Simulation summary

1. 6H-PbI<sub>2</sub>, sheet, 3-layer slab: HSE06@PBE electron affinity 3.62 eV
2. Na<sub>3</sub>PS<sub>4</sub>, (001) film, thickness ≈ 14 Å, indices referred to the ordered cell, Te substituted for the outermost S: HSE06@PBE electron affinity 3.58 eV
3. GeBiSbTe4 in Cm, monoclinic, sheet, number of layers: 1: DFT-LDA (remark: doubtful) electron affinity 5.05 eV
4. orthorhombic GaIn<sub>2</sub>As<sub>2</sub>Sb(010) slab in Imm2, orthorhombic, 13.1 Å thick: DFT (PBE) electron affinity 4.13 eV
5. monoclinic ordered Hf<sub>0.5</sub>Ti<sub>0.5</sub>O<sub>2</sub>(100) slab in P2<sub>1</sub>, monoclinic, 9.9 Å thick: DFT (PBE) electron affinity 4.88 eV
6. monoclinic InLiBr<sub>2</sub>I<sub>2</sub> in P2/m, monoclinic, sheet, 2-layer slab: DFT-LDA electron affinity 5.18 eV
7. wurtzite HgS in P63mc, (11-20) surface, 8.3 Å film: HSE06 hybrid DFT electron affinity 4.46 eV
8. Sc2Se3 in Pnma, (010) surface, 7.6 Å film: HSE06 hybrid DFT electron affinity 4.20 eV
9. Sb2Se3, sheet: HSEsol electron affinity 4.65 eV
10. rhombohedral BAlNP(11-20) slab in R3m, rhombohedral, 9.5 Å thick: WC electron affinity 4.09 eV
11. cubic PtYSb(110) slab in F-43m, cubic, 4.6 Å thick: r2SCAN meta-GGA electron affinity 3.23 eV
12. rhombohedral Al<sub>2</sub>NP(11-20) slab in R3m, rhombohedral, 6.9 Å thick: PBEsol+D3(BJ) electron affinity 3.95 eV
13. cubic GeTe(100) slab, 12.0 Å thick: DFT (PBEsol) (remark: doubtful: the cells may differ in a second way, such as a distortion that only some of them made, so their differences needn't come from the stated change) electron affinity 3.79 eV; vs experiment: GeTe (R3m): electron affinity 4.2 eV (2e+20 carriers per cm³, from Al-Al2O3-GeTe junction, tunnelling)
14. cubic Si(001) slab in Ia-3, cubic, 10.0 Å film with H-terminated surfaces: HSE03 electron affinity 3.73 eV
15. tetragonal perovskite HfSrO<sub>3</sub>(100) slab, 11.4 Å thick: DFT (PBE) electron affinity 2.07 eV
16. tetragonal CuLaOSe(100) slab in P4/nmm, tetragonal, 4.0 Å thick: vdW-DF-C09 electron affinity 3.02 eV
17. corundum-type Rh<sub>2</sub>O<sub>3</sub>(0001) slab, 6.9 Å thick: DFT (PBE) electron affinity 4.55 eV
18. zinc-blende BP(110) slab in F-43m, cubic, 9.6 Å thick: PBE+D3(BJ) electron affinity 5.08 eV
19. monoclinic ordered Hf<sub>0.5</sub>Zr<sub>0.5</sub>O<sub>2</sub>(010) slab in Pc, monoclinic, 5.2 Å thick: HSE06@PBE electron affinity 2.69 eV
20. tetragonal Ga<sub>2</sub>InSb<sub>3</sub>(100) slab in I-4m2, tetragonal, 6.6 Å thick: HSE06 hybrid DFT electron affinity 4.32 eV
21. rock-salt RbBr in Fm-3m, (001) surface, 17.0 Å film: DFT (PBEsol) electron affinity 1.63 eV
22. Al3PAs2 in P3m1, (11-20) surface, 4.0 Å film: optB88-vdW electron affinity 3.89 eV
23. monoclinic VNbO<sub>5</sub>(010) slab in Cm, monoclinic, 7.5 Å thick: SCAN electron affinity 5.10 eV
24. trigonal ordered InAs<sub>0.5</sub>Sb<sub>0.5</sub>(11-20) slab in P3m1, trigonal, 4.5 Å thick: revPBE+D3(BJ) electron affinity 3.45 eV
25. orthorhombic ZnMg<sub>2</sub>O<sub>3</sub>(010) slab in Immm, orthorhombic, 6.3 Å thick: DFT (PBEsol) electron affinity 2.61 eV
26. tetragonal Ge(001) slab in P4<sub>3</sub>2<sub>1</sub>2, tetragonal, 10.5 Å film with H-terminated surfaces: DFT-LDA electron affinity 3.53 eV
27. monoclinic In<sub>2</sub>ScYN<sub>4</sub>(010) slab in C2/m, monoclinic, 6.7 Å thick: DFT (PBEsol) electron affinity 3.78 eV
28. 3R-MoS2 in R3m, sheet, 3 layers: r²SCAN+rVV10 (remark: doubtful) electron affinity 4.37 eV; vs experiment: MoS2 (P63/mmc): electron affinity 4 eV
29. brannerite V<sub>2</sub>CdO<sub>6</sub>(010) slab, 7.1 Å thick: vdW-DF-C09 electron affinity 4.73 eV
30. In2S3 in R-3c, (10-11) surface, 5.5 Å film: DFT (PBE) electron affinity 4.71 eV
31. trigonal In<sub>2</sub>NP(11-20) slab in P3m1, trigonal, 9.7 Å thick: r2SCAN meta-GGA electron affinity 4.73 eV
32. orthorhombic MgGeP<sub>2</sub>(010) slab in Pna2<sub>1</sub>, orthorhombic, 12.2 Å thick: HSE06 hybrid DFT electron affinity 3.80 eV